First-principles data

r2SCAN gives Sr2FeTaO6 [P4/mmm] (+1.5% uniaxial strain along [100]) a magnetic moment per atom of 0.5 μB/atom.
RPBE predicts that BaSrZrTiO₆ [Pmmm] (remark: doubtful: it includes the strain energy of another functional's geometry) has a ΔE_f of -3.0 eV/atom.
LDA gives TiHfC₂ [P4/mmm] a density of states N(E) averaged over approximately E_F ± 0.2 eV of 0.147 states/eV per atom.
PET-MAD-S 1.6 (machine-learned potential) gives GaAlN2 [P3m1] (P3m1 order with 33% unlike pairs) a ΔE_f of -1.2 eV/atom.
HSE06@PBE predicts that Ca₄P₂O [I4/mmm] (+1.12% [001]/[110] shear strain) has a computed lowest direct bandgap of 2.480 eV.
r2SCAN predicts that Ga₃Al₅As₈ [P3m1] (ε_biax = +2.4% in the (112̄0) plane) has a lattice strain perpendicular to the (112̄0) planes of -1.204 %.
r2SCAN gives Ag3Bi2SbO6 [P-3m1] a computed bandgap of 0.0 eV.
GFN1-xTB (tight binding) predicts that SnSi₅C₆ [Cm] (ε_biax = -1.2% in the (001) plane) has a computed lowest direct bandgap of 2.868 eV.
PET-OMat-S (machine-learned potential) predicts that Mo₃InTe₃ [P6₃/m] (ε_biax = +1% in the (112̄0) plane) has a total energy per atom referenced to zero strain of 1.723 meV/atom and an average in-plane normal stress (+ tensile, − compressive) of 0.989 GPa.
PET-MAD-S 1.6 (machine-learned potential) predicts that Sc₆InN₇ [Immm] ([010] axis strained by -4.5%, remaining dimensions unchanged) has a total energy per atom referenced to zero strain of 33.98 meV/atom and a uniaxial stress (+ tensile, − compressive) of -22.97 GPa.
PBEsol gives AlSbP₂I₂ [P2/m] a mean I-site bond distance (CN = 4) of 3.094 Å.
PBEsol gives Fe₂Pt₃Co₃ [P4mm] a magnetic moment per atom of 1.4 μB/atom.